interstitial H near the interface of amorphous HfO2 on amorphous In2O3, 6.8 Å into the amorphous In2O3 from interface 2, bonded to 1 O at charge +1, bonded to 2 In at charge -1; r2SCAN (remark: one site in one model; a metastable level in HSE06; not converged with the cell's size; its depth differs with its charge; the same calculation in HSE06 missed its lab check); (0/-1) charge transition level above the VBM of amorphous In2O3: 1.04 eV